orthorhombic In2Co (Fddd), (010)-oriented surface, 9.4 Å thin film | DFT-PBEsol | work function Φ 4.2 eV
hexagonal GaNiTa (P-62m), (10-10)-oriented surface, 16.3 Å thin film | DFT (r2SCAN) | work function Φ 4.3 eV
rhombohedral Al4Rh3 (R-3m), (0001)-oriented surface, 6.7 Å thin film | hybrid DFT (HSE06) | work function Φ 4.3 eV
tetragonal Ag2YBa (P4/mmm), (110)-oriented surface, 8.0 Å thin film | DFT-PBEsol | work function Φ 2.7 eV
ScPd2Ga (P63/mmc), (10-10) surface, 3.7 Å film | r2SCAN+SOC | work function Φ 3.9 eV
V4GeSiN2 (P-6m2), (11-20) surface, 7.3 Å film | hybrid DFT (HSE06) | work function Φ 4.1 eV
Pd8SbP2 (C2/m), (100) surface, 10.6 Å film | HSEsol (remark: doubtful: the k-mesh, or the interpolation on it, may be too coarse) | work function Φ 4.9 eV
tetragonal GaZn3Ba (I4mm), (100)-oriented surface, 9.0 Å thin film | BEEF-vdW | work function Φ 3.6 eV
GeSbTe3, nanosheet | HLE17 (remark: doubtful: the run may have ended in a false, metastable or unconverged electronic or spin state) | work function Φ 6.3 eV
hexagonal Pd6SiSb2 (P-62m), (10-10)-oriented surface, 18.1 Å thin film | DFT (LDA) | work function Φ 4.9 eV
tetragonal Au4HfSc (P4/mmm), (110)-oriented surface, 5.0 Å thin film | DFT (r2SCAN) | work function Φ 4.4 eV
cubic Ag2YLa (Fm-3m), (110)-oriented surface, 5.2 Å thin film | SOGGA | work function Φ 2.9 eV
In2Te, (100) film, about 9 Å thick | SOGGA (remark: doubtful) | work function Φ 4.1 eV
tetragonal In2ZnPd2 (P4/mbm), (100)-oriented surface, 6.9 Å thin film | DFT-PBEsol | work function Φ 4.4 eV
tetragonal HfAsP (P4/nmm), (100)-oriented surface, 10.7 Å thin film | r2SCAN+SOC | work function Φ 4.4 eV
cubic ZnRh2Ge (Fm-3m), (110)-oriented surface, 4.2 Å thin film | DFT (r2SCAN) | work function Φ 4.8 eV
tetragonal Al5Fe2Ti (I4/mmm), (100)-oriented surface, 3.9 Å thin film | HSE12s | work function Φ 4.3 eV
tetragonal Ag2Pd5Sc (I4/mmm), (100)-oriented surface, 6.0 Å thin film | DFT-PBEsol | work function Φ 4.6 eV
tetragonal Ni2YLa2B2N3 (I4/mmm), (100)-oriented surface, 3.6 Å thin film | DFT-PBEsol | work function Φ 2.8 eV
BiPdGd, (110)-oriented film, t ≈ 12 Å, outermost Gd atoms replaced with Ce | DFT-PBEsol | work function Φ 3.3 eV
Sr6Sb3O2, (101) film, about 15 Å thick (on the ordered crystal's own axes), with S for the outermost O | hybrid DFT (HSE06) | work function Φ 3.6 eV
bcc tantalum, (001)-oriented surface, 8.2 Å thin film | SCAN+rVV10 | work function Φ 3.9 eV [experiment: work function 4.15 eV (single crystal, (001) face)]
CoGe2 (C2/m), (100) surface, 7.2 Å film | SOGGA | work function Φ 4.6 eV
Nb3As2P (Imm2), (010) surface, 15.2 Å film | vdW-DF-cx | work function Φ 4.4 eV